Calculated properties

r2SCAN run on Sc₂InAlC (#123) finished: aluminum 3p occupation number per atom = 1.9, carbon 2p occupation number per atom = 3.6, occupied C 2p band center relative to the Fermi level = -3.51 eV
r2SCAN run on YPt₂ZnGa₂ (#164) finished: ε″ (interband, 3 eV) = 9.4, ε″ (interband, 5 eV) = 7.4
r2SCAN+rVV10 run on C₅H₁₁NO (#14) finished: electron effective mass along the c axis = 9.1 m_0, effective electron mass in the b direction = 13 m_0
r2SCAN run on BaMnAgP (#129) finished: average Bader charge of Ba = 1.26 e, average Bader charge of Mn = 0.77 e, average Bader charge of Ag = -0.46 e, average Bader charge of P = -1.57 e
r2SCAN+U run on Na2Li2MoO4 (P-1) finished: effective electron mass at 13° to the [11̄1] direction = 3.4 m_0, effective electron mass at 20° to the [111] direction = 7.4 m_0
r2SCAN run on KHg(SO₄)₂ (#147) finished: DOS(E_F) (with SOC) = 0.46 per eV per atom
r2SCAN run on Sc₆SnP₂Se₃ (#12) finished: volume per atom = 20.8 A^3/atom
r2SCAN run on LiZr₂Cd₅ (#139) finished: ħω_p = 4.29 eV, RMS Fermi velocity = 5.31 ×10⁵ m/s, ρλ = 15.8 ×10⁻¹⁶ Ω m², smallest principal plasma frequency = 3.22 eV, largest principal value of ω_p = 4.73 eV, best-axis ρλ = 13.1 ×10⁻¹⁶ Ω m²
r2SCAN+rVV10 run on KTl₂SeF (#11) finished: effective electron mass in the b direction = 0.29 m_0, effective electron mass in the a direction = 0.51 m_0, electron effective mass along the c axis = 1.1 m_0
r2SCAN run on ordered FeGe₀.₅Si₀.₅ (#123) finished: bulk elastic modulus = 236 GPa
r2SCAN+rVV10 run on Rb2PbIBr6 (P-1) finished: DOS(E_F) (with SOC) = 0.24 per eV per atom
r2SCAN+rVV10 run on AgSn2TeSe2 (Cmc21) finished: zz component of the Se electric-field-gradient tensor in its principal axis system = -14.8 ×10²¹ V/m², Se-site field-gradient asymmetry parameter = 0.45
r2SCAN run on Sc₆As₃PS₂ (#12) finished: density of states at the Fermi level = 0.29 per eV per atom
r2SCAN run on TiV₆Mn₂ (#12) finished: C46 = -3.8 GPa
r2SCAN run on Cu2PdAsSe4 (I-4) finished: zz component of the As electric-field-gradient tensor in its principal axis system = 1.53 ×10²¹ V/m², As-site field-gradient asymmetry parameter = 0.00, magnitude of e²qQ/h at the As site = 11.5 MHz, As NQR frequency ν_NQR (highest line) = 5.74 MHz, zz component of the Se electric-field-gradient tensor in its principal axis system = 33.0 ×10²¹ V/m², Se-site field-gradient asymmetry parameter = 0.11
r2SCAN + SOC run on Tl₃PbCd₂F₉ (#164) finished: band gap E_g including spin-orbit coupling (r2SCAN) = 3.32 eV
r2SCAN+rVV10 run on CaCdI₄ (#12) finished: m*_DOS,h = 2.6 m_0, valence-band effective DOS at 300 K = 1.1e+20 cm^-3, splitting of the top two valence bands = 0.01 eV
r2SCAN run on ScFe₂SiC (#63) finished: volume per atom = 12.4 A^3/atom
r2SCAN run on Ti₃Mo₂Pd (#123) finished: unscreened free-electron (Drude) plasma energy = 4.73 eV, smallest eigenvalue of the unscreened plasma frequency tensor = 3.70 eV, energy of the lowest plasmon mode = 10.75 eV, −ε_1/ε_2 at 633 nm = 0.21, solar absorptance at zero transmittance = 35 %, light transmittance τ_v of a 10 nm layer = 20 %
r2SCAN+rVV10 shifted to the HSE06 gap run on RbTlSe2 (I4/mcm) finished: n_∞ = 2.60, high-frequency dielectric constant = 6.75, real part of the complex refractive index at 589 nm = 3.10, birefringence Δn at long wavelengths = 0.308, refractive-index anisotropy at 589 nm = 0.263, energy at which direct absorption first reaches 1 per micrometre = 2.02 eV
r2SCAN+rVV10 run on C₂H₉BKN (#14) finished: Pugh's ratio B/G = 2.14, speed of sound (longitudinal) = 3.92 km s⁻¹, transverse elastic wave velocity v_t = 2.10 km s⁻¹, mean sound speed = 2.35 km s⁻¹, Debye temperature T_D = 330 K, amorphous limit of the lattice thermal conductivity = 1.0 W/mK
r2SCAN run on Fe7C3 (Pnma) finished: heat of formation = 0.19 eV/atom
r2SCAN run on TiNbPd₄ (#47) finished: reflectivity at 450 nm = 52 %, reflectivity at 550 nm = 49 %, reflectivity at 633 nm = 51 %, reflectivity at 650 nm = 52 %
r2SCAN+rVV10 run on La₄Cu₃Sb₈ (#121) finished: average Bader volume of La = 22.6 Å^3, average Bader volume of Cu = 15.0 Å^3, average Bader volume of Sb = 32.0 Å^3